Simulation summary

1. gaseous Te(OH)(OiPr)⁻, doublet, anion of: hydroxo(isopropoxo)tellurium: ωB97X-D3(BJ) Hirshfeld charge q(Te) -0.11 e, OH group charge (Hirshfeld) -0.39 e, OiPr Hirshfeld charge -0.51 e, integrated spin density on the Te atom (Hirshfeld partitioning) 0.77, integrated spin density on the OH ligand (Hirshfeld partitioning) 0.11, integrated Hirshfeld spin density on the isopropoxy group 0.12
2. gaseous InCl2(NEtMe)⁻, doublet, anion of: dichloro(ethylmethylamido)indium: ωB97X-D3(BJ) ZPE 3.026 eV
3. gaseous bis(N,N'-diisopropylacetamidinato)magnesium (Mg(iPr-amd)2), C atom (bonded to 2 N and C; one of 2 alike), isolated molecule: HSE06 ΔSCF on r²SCAN+rVV10 geometries (remark: its lab check passed, but lacked some of these elements) C 1s CEBE (vs. vacuum, calibrated to one measured line) 291.81 eV, carbon 1s core-electron binding energy shift (ΔCEBE) from C bonded to 4 H in gaseous CH4 0.97 eV
4. gas-phase reaction AsEt3 + H2O → AsEt2(OH) + C2H6: ωB97M(2)//PBE0-D3(BJ) (remark: not checked against measurements; the barrier from the reactants' complex may be much higher) ΔH‡ (298 K), one step, relative to separated reactants 266.0 kJ mol⁻¹
5. zinc blende AlN with Zn on 25% of the cation sites and Zr on 25% of the cation sites, stress-free, one quasi-random Al24Zn12Zr12N48 cell: r²SCAN+rVV10 (remark: not checked against measurements) energy referenced to the wurtzite polymorph 61.9 meV per formula unit
6. amorphous InZnO_x (In/Zn = 1/1), In atom (bonded to 6 O; 3.39 Å from the defect) at an O vacancy holding two H (charge 0; as two H on metals; the missing O was bonded to 4 In; nearest metals In at 2.1 Å, In at 2.1 Å, In at 2.3 Å, In at 2.5 Å and In at 3.5 Å): HSE06 on r²SCAN geometries (remark: such values missed their lab check, which had only other elements; a learned potential made the glass; includes a lasting rearrangement of the glass) C_Q(¹¹⁵In) -274 MHz
7. monoclinic hafnia (P21/c), Sc_Hf, charge 0, spin 1/2, about C1 symmetry: DD-PBE0 on HSE06 geometries (remark: a lower, rearranged state exists) net spin magnetization summed over all Hf sites -0.03 electrons, net spin magnetization summed over all O sites 1.04 electrons, net spin magnetization summed over all Sc sites -0.01 electrons
8. gas-phase dissociative electron attachment e⁻ + ZnEt(tBu) → ZnEt + tBu⁻: B2GP-PLYP-D3(BJ)//ωB97X-D3(BJ) (remark: not checked against measurements) E_th (thermochemical, 0 K) 2.61 eV